DFT results

- molybdenum mononitride in Pnma, Cr diffusing by the vacancy mechanism, on Mo's site, paired with a vacancy of Mo, axes b < c < a: RPBE on r2SCAN geometries (remark: not checked against measurements; the perfect host can distort, which makes this less sure; activation energies built on it missed their lab check) activation energy for migration in the [010] direction 2.34 eV, in-plane (100) migration barrier, upper bound 2.64 eV, Em (3D), upper bound 3.04 eV, highest transition-state energy among the impurity hops, referenced to the ground-state impurity–vacancy complex 1.74 eV
- hcp cobalt, vacancy-mediated Pt diffusion on the Co sublattice, path: the lowest for long-range travel: PBEsol migration energy ΔEm 1.20 eV